Crystal & Symmetry & Case & Method & Remark & Result \\
\hline
GeSiC(100) slab & I-4m2 & 8.3 Å thick & r2SCAN+D3(BJ) & - & E_vac − EF 4.62 eV \\
GaS2 & P-1 & sheet, 3 layers & vdW-DF-cx & - & orientationally averaged effective hole mass (harmonic average) 2.212 m_e \\
CaSnAs2O8 & C2/m & neutral calcium vacancy, 48-atom host supercell & PBEsol & - & total spin magnetic moment of the cell 2 Bohr magnetons; maximum spin magnetic moment on a single atom 0.329 Bohr magnetons \\
sodium niobium selenide Na3NbSe4 & I-43m & (001) slab, 11.0 Å thick & HSE06 & - & VBM depth below vacuum 6.34 eV \\
W2SnS4Se2 & Cm & free-standing 2D crystal, 1 monolayer & PET-MAD-S 1.6+D3(BJ) (machine-learned potential) & - & energy of cleavage 0.40 J/m^2 \\
beryllium copper chloride BeCu2Cl4 & I-42m & neutral copper self-interstitial, 35-atom host supercell & evGW@r2SCAN & doubtful & theoretical widest DOS gap near the Fermi level EF 2.147 eV \\
Fr4OCl2(100) slab & I4/mmm & 8.7 Å thick & HSE06 & - & theoretical Eg (direct) 1.048 eV \\
intermetallic NiCuZnAl(110) slab & P4mm & 8.2 Å thick & r2SCAN & - & E_surf 1.52 J/m^2 \\
intermetallic VNiGa(11-20) slab & P63/mmc & 8.2 Å thick & r2SCAN & - & average nearest-neighbor distance 2.439 angstrom; geometric slab thickness excluding atomic radii 6.635 angstrom; minimum interatomic distance 2.331 angstrom \\
intermetallic ScAuIn(10-10) slab & P-62m & 4.4 Å thick & HSE06 & - & electronic DOS in a window of about ±0.2 eV centered on the Fermi energy 0.685 states/eV per atom \\
intermetallic Cu10Sn3 & P63/m & manganese on the copper site (site 1 of 4), site fraction 1/20 & WC & - & electronic DOS in a window of about ±0.4 eV centered on the Fermi energy 0.267 states/eV per atom; spin polarization near EF -15.56 %; total spin magnetic moment of the cell 4.013 Bohr magnetons; maximum spin magnetic moment on a single atom 3.728 Bohr magnetons \\
ordered SnSe0.25Te0.75 & Cmmm & phosphorus on the selenium site, site fraction 1/4 & BEEF-vdW & doubtful & substitution energy E_sub 1.29 eV \\
In5Ga3P3As5 & Pmm2 & neutral As-on-In antisite (next to 2 As and 2 P), 32-atom cell, from the pure elements & r2SCAN & - & defect formation enthalpy ΔHf 2.12 eV \\
Al4N3P & P3m1 & neutral phosphorus on the aluminum site (site 4 of 4), 32-atom host supercell & r2SCAN & - & maximum host-atom displacement 0.638 angstrom \\
ScFe4Si2 & P42/mnm & - & PBEsol+DMFT & - & largest screened d-shell local moment in the paramagnetic phase 0.645 Bohr magnetons; largest instantaneous d-shell moment m_inst 1.849 Bohr magnetons \\
intermetallic Ti3Cu4In & P4/mmm & neutral titanium vacancy (site 1 of 3), 32-atom host supercell & r2SCAN+D3(BJ)-ATM & - & electronic DOS in a window of about ±0.4 eV centered on the Fermi energy 0.651 states/eV per atom; spin polarization near EF 11.41 %; total spin magnetic moment of the cell 8.126 Bohr magnetons; maximum spin magnetic moment on a single atom 1.065 Bohr magnetons \\
yttrium sulfide Y5S6 & C2/m & - & r2SCAN+SOC & - & electronic DOS in a window of about ±0.4 eV centered on the Fermi energy 0.349 states/eV per atom \\
Pt3Ge2Si2 & P-1 & Sb substituting for Ge, 1 in 10 & PBEsol & - & substitution energy E_sub 0.45 eV \\
Ti2MoCu & Fm-3m & (110) surface, 8.7 Å film & PBEsol & - & E_vac − EF 4.46 eV \\
Hf3Zr2MnGaSb2 & Amm2 & - & HSE06 & - & theoretical electronic band gap 0.00 eV \\
titanium vanadium silicide TiV2Si6 & C222 & - & HISS & - & electronic DOS in a window of about ±0.4 eV centered on the Fermi energy 0.241 states/eV per atom \\
intermetallic TiPd7 & I4/mmm & - & PET-OMAD-S (machine-learned potential) & - & mean atomic volume 14.5 A^3/atom \\
intermetallic La3Ag2Al7 & R-3m & - & r2SCAN & - & electronic DOS in a window of about ±0.4 eV centered on the Fermi energy 0.378 states/eV per atom \\
BaSrZnP2 & Cmc21 & - & r2SCAN & - & mean atomic volume 27.0 A^3/atom \\
intermetallic Mn2CoCu3Ni2 & Fmmm & - & BEEF-vdW & - & mean atomic volume 12.1 A^3/atom \\
intermetallic IrNi & R-3m & copper on the nickel site, site fraction 1/16 & HSE06 & - & electronic DOS in a window of about ±0.4 eV centered on the Fermi energy 0.786 states/eV per atom \\
Rh3Co7 & Amm2 & (110) surface, 7.8 Å film & r2SCAN & - & E_surf 2.33 J/m^2 \\
ordered Mg0.75Hg0.25S0.25Se0.75 & Pm & - & PBEsol & - & lattice constant a 6.801 angstrom; lattice parameter b 4.208 angstrom; c-axis length 7.234 angstrom; calculated density 4.351 g/cm3; average nearest-neighbor distance 2.521 angstrom; cell angle beta (conventional cell) 90.00 degrees \\
barium strontium tantalum oxide Ba4SrTa4O15 & P-3m1 & - & r2SCAN & - & enthalpy of formation -3.35 eV atom⁻¹ \\
thiodithiazyl dichloride & P21 & - & rVV10 & - & orientationally averaged effective hole mass (harmonic average) 1.933 m_e \\
intermetallic Sc5ZrIn4(101) slab & P4/mmm & 9.7 Å thick & r2SCAN+SOC & doubtful: it includes the strain energy of another functional's geometry & E_surf 1.40 J/m^2 \\
vanadium tetraphosphide & C2/c & - & HSE06 & - & electronic DOS in a window of about ±0.2 eV centered on the Fermi energy 0.286 states/eV per atom \\